First-principles data

At the GGA-PBEsol level, the band of the Si-O stretch of OH bonded to Si (mixed with the motion of the slab's own bonds; bend of OH bonded to Si; 5 modes per cell) at the reacting site before the step O-Ru(C5H5)(CO)2* + H2O → O-Ru(OH)(CO)2* + CpH (earlier: RuCpEt(CO)2 binds at O-H and loses Et as C2H6) on α-cristobalite SiO2(101) with 4.9 single silanols per nm² (1.6 nm² cell) (remark: not checked against measurements) shows an IR intensity per cell with the field normal to the surface of 150 km/mol. According to r²SCAN+rVV10, the band of the antisymmetric Si-N stretch of NH bonded to two Si (mixed with the rock of NH2 bonded to Si; one mode per cell) at the reacting site after the step N-H* + Hf(NEtMe)4 → N-Hf(NEtMe)3* + HNEtMe on β-Si3N4(0001) with surface densities of 6.0 nm⁻² for NH2 and 6.0 nm⁻² for NH (simulation cell of 1.5 nm²) (remark: not checked against measurements; the product may have lower forms) has an IR intensity per cell with the field normal to the surface of 1.3 km/mol.